First-principles data

## Te2O5 in P21
r²SCAN results
shear modulus: 45 GPa
Young's modulus: 105 GPa